| Compound | Case | Functional | Remark | Oxygen-17 quadrupolar coupling C_Q [MHz] |
|---|---|---|---|---|
| InGaZnO$_{4}$ with an amorphous structure | O atom (bonded to 1 In, 1 Ga and 2 Zn at 1.84 to 2.33 Å), pristine structure from quench run 2 | HSE06 on r²SCAN geometries | such values missed their lab check; a learned potential made the glass | -2.90 |